clean Si(111)-2×2 adatom surface, reaction PH3(g) → PH2* + H* (dissociative adsorption; PH2 goes to the Si rest atom and H to the Si adatom) at an adatom and the nearest rest atom (bare Si and bare Si), 1.54 nm² surface cell by RPBE//r2SCAN+rVV10 (remark: not checked against measurements; the path was followed in a higher electronic state; the surface has already gained unpaired spins) → adsorption energy before reaction (negative if bound) 0.02 eV
α-cristobalite SiO₂(101) with 4.9 single Si-OH groups per nm², reaction O-H* + YCp3 → O-Y(C5H5)2* + CpH (first ligand exchange), 1.63 nm² surface cell by ωB97M-V//r2SCAN+rVV10 (remark: not checked against measurements) → adsorption energy before reaction (negative if bound) -1.53 eV, reaction energy (from the separated reactants to the separated products) -0.77 eV, reaction energy (from the separated reactants to the separated products, at the best site found) -1.14 eV, reaction energy (from the separated reactants to the adsorbed products, before desorption) -1.50 eV, desorption energy of the gaseous product 0.73 eV
2×1 reconstruction of the clean Si(001) surface, reaction NH3(g) → NH2* + H* (dissociative adsorption; NH2 goes to the Si atom and H to the Ge atom) at the two atoms of one dimer (bare Si and bare Ge), 2.36 nm² surface cell by r2SCAN+rVV10 (remark: not checked against measurements) → adsorption energy before reaction (negative if bound) -1.69 eV, reaction energy (from the separated reactants to the product) -1.96 eV
β-Si₃N₄(0001) terminated with 6.0 NH₂ and 6.0 NH groups per nm², reaction N-H* + Ru(EtCp)2 → N-Ru(EtCp)* + EtCpH (first ligand exchange), 1.50 nm² surface cell by rev-vdW-DF2//r2SCAN+rVV10 (remark: not checked against measurements) → adsorption energy before reaction (negative if bound) -0.64 eV, reaction energy (from the separated reactants to the separated products) 1.93 eV, reaction energy (from the separated reactants to the separated products, at the best site found) 1.86 eV, reaction energy (from the separated reactants to the adsorbed products, before desorption) 1.57 eV, desorption energy of the gaseous product 0.36 eV
aminated monoclinic HfO2(001), with 3.8 bridging NH2 and 3.8 bridging OH per nm², reaction N-H* + Hf(NMe2)4 → N-Hf(NMe2)3* + HNMe2 (first ligand exchange), 1.06 nm² surface cell by ωB97M-V//r2SCAN+rVV10 (remark: not checked against measurements) → adsorption energy before reaction (negative if bound) -1.86 eV, reaction energy (from the separated reactants to the separated products) -1.29 eV, reaction energy (from the separated reactants to the separated products, at the best site found) -1.56 eV, reaction energy (from the separated reactants to the adsorbed products, before desorption) -1.90 eV, desorption energy of the gaseous product 0.61 eV